Calculated properties

PBEsol on HSE06 geometries run on wurtzite GaN [P63mc], Mn on Ga's site next to a vacancy of Ga, charge 0, spin 5/2, about Cs symmetry, nucleus: Ga with 4 N at 1.93 to 1.95 Å, 3.16 Å from the atom with the most spin, mean of 2 alike (remark: may be spin-contaminated; not a gapped ground state in this method) finished: quadrupole coupling eQVzz/h of ⁶⁹Ga = 13.2 MHz, net spin on the atom (in its Voronoi cell) = 0.019 electrons